DFT results

The (110) surface of boron nitride (BN) (F-43m, No. 216) (11.5 Å film) was studied in LDA, where its surface energy γ equals 3.5 J/m2. Within PBE, the (100) surface of orthorhombic ruthenium diboride (11.4 Å film) (remark: doubtful: it includes the strain energy of another functional's geometry) is found to have a surface energy γ of 2.6 J/m2. Within PBEsol, the (111) surface of triniobium tin (Nb3Sn) (Pm-3m, No. 221) (9.6 Å film) is found to have a surface energy γ of 1.8 J/m2. Within rVV10, the (001) surface of pyrite-type rhodium ditelluride (12.9 Å film) (remark: doubtful: it includes the strain energy of another functional's geometry) is found to have a surface energy γ of 0.6 J/m2. Within LDA, the (111) surface of Ni (Fm-3m) (12.2 Å film) (remark: doubtful: it includes the strain energy of another functional's geometry) is found to have a surface energy γ of 2.9 J/m2. Experiment gives Ni (Fm-3m) a mean surface energy of 2.28 J/m². The (001) surface of scheelite-type PWO (I41/a, No. 88) (6.1 Å film) was studied in PET-OMAD-S (machine-learned potential), where its surface energy γ equals 0.2 J/m2. The (110) surface of B1 titanium monocarbide (9.2 Å film) was studied in MACE-MPA-0 (machine-learned potential), where its surface energy γ equals 3.4 J/m2. As measured, TiC (Fm-3m) has a mean surface energy of 1.19 J/m² (polycrystal). The (11-20) surface of GaAlN2 (P3m1, No. 156) (4.8 Å film) was studied in PET-OMAD-S (machine-learned potential), where its surface energy γ equals 2.1 J/m2. Within LDA (VWN), the (111) surface of VPt3 (Pm-3m) (6.8 Å film) (remark: doubtful: it includes the strain energy of another functional's geometry) is found to have a surface energy γ of 2.3 J/m2. Within r2SCAN, the (111) surface of antifluorite sodium telluride (16.4 Å film) (remark: doubtful: it includes the strain energy of another functional's geometry) is found to have a surface energy γ of 0.2 J/m2. Within PBEsol, the (11-20) surface of dicalcium nitride (Ca2N) (R-3m, No. 166) (3.6 Å film) is found to have a surface energy γ of 0.7 J/m2. Within LDA, the (001) surface of PdSe2 (Pa-3) (9.2 Å film) is found to have a surface energy γ of 0.5 J/m2. Within PBE, the (010) surface of HfZrN2 (C2/m) (6.5 Å film) is found to have a surface energy γ of 2.7 J/m2. Within PET-MAD-S 1.6 (machine-learned potential), the (11-20) surface of AlB2N3 (P3m1, No. 156) (4.1 Å film) is found to have a surface energy γ of 1.8 J/m2. The (11-20) surface of BaCaF4 (R-3m) (4.1 Å film) was studied in PBEsol, where its surface energy γ equals 0.3 J/m2. The (11-20) surface of GaAlPSb (R3m, No. 160) (6.2 Å film) was studied in PBE, where its surface energy γ equals 0.6 J/m2. The (001) surface of karrooite (magnesium dititanate) (5.0 Å film) was studied in PBE (remark: doubtful: it includes the strain energy of another functional's geometry), where its surface energy γ equals 1.1 J/m2. Within PBE, the (0001) surface of rhombohedral Bi (R-3m) (3.9 Å film) (remark: doubtful: it includes the strain energy of another functional's geometry) is found to have a surface energy γ of 0.1 J/m2. When Bi (phase not stated) is measured, the mean surface energy is 0.55 J/m² (523 K, approximate value). Within PBE, the (010) surface of Ni2GeSi (Pmc21) (5.6 Å film) (remark: doubtful: it includes the strain energy of another functional's geometry) is found to have a surface energy γ of 2.1 J/m2. The (001) surface of RuPd2NiGe2 (P-4m2, No. 115) (6.5 Å film) was studied in r2SCAN (remark: doubtful: it includes the strain energy of another functional's geometry), where its surface energy γ equals 1.3 J/m2. Within r2SCAN, the (11-20) surface of Nb2CoCuSn2 (P3m1, No. 156) (6.5 Å film) (remark: doubtful: it includes the strain energy of another functional's geometry) is found to have a surface energy γ of 1.6 J/m2. The (010) surface of C2GeSi5 (Cm, No. 8) (7.1 Å film) was studied in PET-OMat-S (machine-learned potential), where its surface energy γ equals 1.0 J/m2. The (111) surface of antifluorite potassium sulphide (12.9 Å film) was studied in PBEsol (remark: doubtful: it includes the strain energy of another functional's geometry), where its surface energy γ equals 0.2 J/m2. Within rigid-ion Morse (force field), the (0001) surface of quartz-type germania (5.8 Å film) is found to have a surface energy γ of 2.3 J/m2.